Computed values

Calculations on pyrochlore Lu2Zr2O7 [Fd-3m] with SevenNet-0 (machine-learned potential) yield an incompressibility of 174 GPa.
With MACE-MPA-0 (machine-learned potential), we obtain for Sb2AlP2As [#156] (remark: doubtful: it relaxed to a cell whose proportions differ from the given one's by over 8%; without LO-TO splitting) a highest phonon wavenumber at q = 0 (without LO–TO splitting) of 379 cm^-1.
With DFT (PBE), we obtain for MnSiCO [#8] (+0.75% equibiaxial strain in (001)) a longest O–X distance (X = first-shell neighbor) of 1.765 Å and a strain perpendicular to the (001) plane of -0.351 %.
With PET-OMat-S (machine-learned potential), we obtain for CoB [Cmcm] a min. optical phonon freq. at Γ (imag. as negative) of 184.5 cm^-1.
Calculations on Pb3SnTi2O9 [#123] with PW91 (remark: doubtful: it includes the strain energy of another functional's geometry) yield a formation energy from the elements of -2.04 eV atom⁻¹.
Calculations on LaTaO4 [#115] with DFT (PBE) yield a calculated direct gap E_g,dir of 2.770 eV.
With DFT (PBE), we obtain for ordered Sn0.5Ge0.5S0.25Se0.75 [#6] (shear strain of +2.25% between the [001] and [100] directions) a directionally averaged hole effective mass (harmonic mean) of 0.436 m0.
With DFT (PBE), we obtain for W2MoSi6 [#21] (+1% [001] uniaxial strain, lateral dimensions fixed) a strain energy per atom of 1.640 meV/atom and an applied uniaxial stress (σ > 0 for tension) of 3.948 GPa.
With r²SCAN+rVV10, we obtain for MoAg [#166] a formation energy from the elements of 0.56 eV atom⁻¹.
With DFT-LDA, we obtain for Ge2Ga2Te5 [P-3m1] (+2.4% biaxial strain in the (0001) plane, other dimensions held) a mean in-plane normal stress in the tension-positive convention of 2.522 GPa.
With PBE+D3(BJ), we obtain for ordered SnS1.25Se0.75 [#156] (-1.5% equibiaxial strain in (0001)) a mean atomic volume of 23.2 Å³/atom.
Calculations on a 2D form of ordered InSe0.5S0.5 with DFT-LDA yield a calculated direct gap E_g,dir of 1.868 eV.
When CdGa2Se4 (I-4) is measured, the smallest direct gap is 2.43 eV (optical absorption). With GLLB-SC, we obtain for defect chalcopyrite CdGa2Se4 [#82] a calculated direct gap E_g,dir of 2.525 eV.
With DFT (PBE), we obtain for FeSi-type RuSi (+3% [111] uniaxial strain, lateral dimensions fixed) a strain energy per atom of 13.49 meV/atom and an applied uniaxial stress (σ > 0 for tension) of 10.54 GPa.
With PBE0@PBE, we obtain for ordered ZnS0.5Te0.5 [#115] (-2.25% equibiaxial strain in (110)) a calculated direct gap E_g,dir of 2.459 eV.
Calculations on FeCoNi2 [#25] with MEAM (force field) yield a mean atomic volume of 11.3 Å³/atom.
With MEAM (force field), we obtain for Fe7Co [#65] (remark: without LO-TO splitting) a highest phonon wavenumber at q = 0 (without LO–TO splitting) of 298 cm^-1.
Calculations on HfZrSi3 [Cc] with r2SCAN meta-GGA yield a formation energy from the elements of -0.56 eV atom⁻¹.
With DFT (PBEsol), we obtain for MgCu2SnTe4 [#82] (uniaxial [001] strain of -1.5%) a cell parameter a of 6.198 Å, a lattice parameter c of 12.14 Å, a density ρ of 5.561 g/cm^3, a mean distance to the closest neighbouring atom of 2.605 Å, a minimum first-shell distance around Sn of 2.808 Å and a longest Sn–X distance (X = first-shell neighbor) of 2.808 Å.
Calculations on Fe2PtNi [#25] (-1% equibiaxial strain in (010)) with DFT (PBEsol) yield a D(E) averaged from about 0.2 eV below to about 0.2 eV above E_F of 0.872 states/eV per atom, a mean Fermi velocity ⟨v_F⟩ of 3.039 10⁵ m/s, a spin polarisation near the Fermi level of -45.95 %, a maximum local spin moment of 2.641 μB, a strain energy per atom of 3.638 meV/atom and a mean in-plane normal stress in the tension-positive convention of -4.629 GPa.
In the lab, unstrained TiO2 (anatase, I41/amd) shows a hole mass of 0.8 m_e (298 K). With DFT (PBEsol), we obtain for TiO2 [#137] (keeping the HfO2 lattice) a directionally averaged hole effective mass (harmonic mean) of 1.331 m0.
Calculations on TiMoSe4 [#187] (uniaxial [0001] strain of +1%) with PBE+D3(BJ) (remark: doubtful) yield a D(E) averaged from about 0.2 eV below to about 0.2 eV above E_F of 0.223 states/eV per atom.
Calculations on W3VGeSi7 [#8] with PET-OMat-S (machine-learned potential) yield a formation energy from the elements of -0.31 eV atom⁻¹.
With HSE06 hybrid DFT, we obtain for ordered Hf0.25Ti0.75O2 [#65] (-1% equibiaxial strain in (001)) a calculated band-gap energy of 3.54 eV.